Calculated properties

NiIrTeO6 [P-31c] by r²SCAN+U → average volume per atom 11.1 Å^3/atom
Cr5Rh6Zn [Immm] by r²SCAN → average volume per atom 13.6 Å^3/atom
Ca2Ag3Ga4Sn [P-4m2] by r²SCAN → average volume per atom 21.2 Å^3/atom
HfTi2Pd4As4 [Pm] by r²SCAN → average volume per atom 17.1 Å^3/atom